Compound & Symmetry & Method & Calculated minimum direct band gap [eV] \\
\hline
KMgCuS$_2$ & No. 13 & DD-PBE0 & 4.175 \\